* Hf₃C₂N in P3̄m1, #164: DFT (PBEsol) density of states within about 0.2 eV of the Fermi energy 0.160 states/eV per atom, Voigt–Reuss–Hill shear modulus 200.8 GPa, Young's modulus (Voigt–Reuss–Hill average) 478.6 GPa, c11 524.3 GPa, c12 123.6 GPa, c13 131.8 GPa
* Nb₂Ru₃IrCo₂ in Pmm2, #25, under 5 GPa pressure: BEEF-vdW density of states within about 0.2 eV of the Fermi energy 1.021 states/eV per atom
* Pd₅Ag in C2/m, #12, under biaxial strain of -1% in the (001) plane: DFT (PBEsol) density of states within about 0.2 eV of the Fermi energy 1.663 states/eV per atom, strain energy Es 2.902 meV per atom, mean biaxial stress (tension positive) -3.360 GPa
* SnS (stannous sulfide) in Pm3̄m, #221: MS2 density of states within about 0.2 eV of the Fermi energy 0.510 states/eV per atom, ⟨vF⟩ 6.245 10⁵ m/s
* W₂TiS₆ in P6̄m2, #187: HSE06 hybrid DFT density of states within about 0.2 eV of the Fermi energy 0.098 states/eV per atom
* SrAg₂GeSi in I4mm, #107: DFT-LDA density of states within about 0.2 eV of the Fermi energy 0.297 states/eV per atom
* BaCuSi₂ in Cmcm, #63: HSE06 hybrid DFT density of states within about 0.2 eV of the Fermi energy 0.329 states/eV per atom
* Ti3Sn in Pm-3m: DFT (PBEsol) density of states within about 0.2 eV of the Fermi energy 1.465 states/eV per atom, Voigt–Reuss–Hill shear modulus 36.44 GPa, Young's modulus (Voigt–Reuss–Hill average) 99.53 GPa, c11 132.0 GPa, c12 118.9 GPa, c44 92.49 GPa
* FeCo₇ in Fmmm, #69: DFT (PBEsol) density of states within about 0.2 eV of the Fermi energy 1.053 states/eV per atom, spin polarization near the Fermi level -67.12 %, largest local spin magnetic moment μ_spin 2.480 μ_B, relative energy E_rel (reference: Fm3̄m structure) 2.96 meV per atom
* D019 Ni₃Sn, under 4 GPa pressure: DFT (PBEsol) density of states within about 0.2 eV of the Fermi energy 0.565 states/eV per atom
* ordered YAs₀.₅Sb₀.₅ in P3m1, #156, under 1.5 GPa pressure: DFT (PBEsol) density of states within about 0.2 eV of the Fermi energy 0.185 states/eV per atom
* W₂Co₃PtNi₂ in Pmm2, #25, [001] axis strained uniaxially by +0.75%: HSE06 hybrid DFT density of states within about 0.2 eV of the Fermi energy 0.438 states/eV per atom, strain energy Es 0.466 meV per atom, applied uniaxial stress (σ > 0 for tension) 1.427 GPa